compound; symmetry; functional; remark; bulk over shear modulus; longitudinal sound speed [km/s]; transverse sound speed [km/s]; mean sound speed [km/s]; Debye temperature [K]; minimum lattice thermal conductivity [W/(m K)]
Ca2In3Si2; #12; r²SCAN; metallic, and in good metals electrons carry most of the heat; 1.68; 4.28; 2.46; 2.74; 284; 0.62
SmCo2Al8; Pbam; r²SCAN; metallic, and in good metals electrons carry most of the heat; 1.47; 6.85; 4.09; 4.53; 536; 1.3
B4MoU; #65; r²SCAN; metallic, and in good metals electrons carry most of the heat; 1.14; 7.14; 4.54; 4.99; 677; 1.9
V3PtB4; Pmmm; r²SCAN; metallic, and in good metals electrons carry most of the heat; 1.67; 7.55; 4.36; 4.84; 682; 2.0
Y4MgCr3O12; P-1; r²SCAN+U; -; 1.89; 7.72; 4.30; 4.79; 641; 1.8
Al2FeSc6; #189; r²SCAN; metallic, and in good metals electrons carry most of the heat; 1.84; 6.01; 3.37; 3.75; 403; 0.92
trigonal ErH3; -; r²SCAN; -; 1.41; 4.69; 2.83; 3.13; 447; 1.3
Fe3Si2Sr; #194; r²SCAN; metallic, and in good metals electrons carry most of the heat; 1.53; 5.79; 3.42; 3.79; 441; 1.1